gaseous SiF(NHMe), name: fluoro(methylamido)silicon
functional: binary-encounter-Bethe (BEB) theory on G0W0 levels//ωB97X-D3(BJ)
remark: this method missed its lab check
maximum total ionisation cross section by electron impact: 9.64 Å²

cleavage of the Si–C bond in Si(OH)3-CH3, a molecular model of low-k organosilicate glass, by the F⁻ ion in water, no further explicit waters, etchant at 1 mol/L, associative path
functional: r²SCAN-D4/SMD//B3LYP-D4
remark: this method missed its lab check; the change with temperature is unreliable; B3LYP-D4 and ωB97M-V disagree, so the saddle may be misplaced; with so few waters the barrier may be far off
base-10 logarithm of the per-bond Eyring rate in s⁻¹ at 80 °C and an etchant concentration of 1 mol L⁻¹: -3.4

Ti2AlC (space group #194), nitrogen diffusing interstitially, at the highest saddle for diffusion in three dimensions, N next to 1 C, host C displaced off the lattice sites
functional: DFT (r2SCAN)
remark: rough, from a coarse k-mesh
V_rel: 5.4 Å^3

bare (0001)-oriented β-Si3N4 surface, N atom (bonded to N and O) of intact adsorbed N2O, coverage 0.67 per nm²
functional: PBEsol ΔSCF on r²SCAN+rVV10 geometries
remark: its lab check passed, but had no case like this; the surface is metastable, as it has a lower form; less sure, as electrons probably drifted into a level that the hole pulls down
N 1s binding energy (referenced to the vacuum level of the adsorbate-free surface, calibrated to one measured line): 406.66 eV
N 1s CLS relative to the substrate component: 3.85 eV